At the r²SCAN level, Si-site Co at the coincidence heterointerface of CoSi₂(111) (Si termination) with Ru(0001) (substituting for Si 3.4 Å from the interface plane, one antisite atom per 0.86 nm², matched at 7:13 surface cells, rotated by 5.2°, Ru strained by 2% and 2%) (remark: not checked against measurements; an idealized interface, with no sites tried inside the Ru; the antisite atom relaxes over 1 Å off that site) shows an E_seg relative to a substitutional site in bulk CoSi₂ (negative if bound) of 1.06 eV.
According to r²SCAN, Cl substituting for Co at the Σ9 (221)[1-10] symmetric tilt grain boundary in fluorite CoSi2 (solute coverage of one atom per 1.27 nm²) (remark: not checked against measurements) has an E_seg,min (from a substitutional site in bulk CoSi₂, negative if bound) of -0.13 eV.
According to r²SCAN, Co incorporated on the Si sublattice where Si-terminated CoSi₂(111) meets β-Si₃N₄(0001) in a coincidence lattice (Si₃N₄ strained -1.2% and -1.2% to fit a 4:1 surface-cell match at 0°, antisite density one per 0.49 nm²) (remark: not checked against measurements; an idealized interface, with no sites tried inside the Si3N4; the antisite atom relaxes over 1 Å off that site) has an E_seg,min (from a substitutional site in bulk CoSi₂, negative if bound) of -0.03 eV.
According to r²SCAN, Si-site B at the coincidence heterointerface of CoSi₂(111) (Si termination) with TaN(0001) (WC prototype, Ta termination) (substituting for Si 0.8 Å from the interface plane, one solute atom per 0.86 nm², matched at 7:12 surface cells, rotated by 10.9°, TaN strained by -2.2% and -2.2%) (remark: not checked against measurements; an idealized interface, with no sites tried inside the TaN) has an E_seg relative to a substitutional site in bulk CoSi₂ (negative if bound) of -1.01 eV.
At the r²SCAN level, the B_Si substitutional defect at the coincidence interface formed by the Si-terminated (111) surfaces of CoSi₂ and zinc-blende SiC (on the most open Si position, 1 solute per 1.10 nm², 9:13 surface-cell ratio, 13.9° in-plane rotation, SiC under 1.5% and 1.5% strain) (remark: not checked against measurements; an idealized interface, with no sites tried inside the SiC) shows an E_seg relative to a substitutional site in bulk CoSi₂ (negative if bound) of -0.68 eV.
According to r²SCAN, Si substituting for Co at the coincidence interface of Si-terminated CoSi2(111) with Ti(0001) (substituting on the most compressed Co site, one antisite atom per 0.86 nm², matched at 7:12 surface cells, rotated by 10.9°, Ti strained by -2.2% and -2.2%) (remark: not checked against measurements; an idealized interface, with no sites tried inside the Ti; the partner has distorted; the host has moments that may be an artifact; the interface was relaxed in a higher electronic state) has an E_seg relative to a substitutional site in bulk CoSi₂ (negative if bound) of 0.35 eV.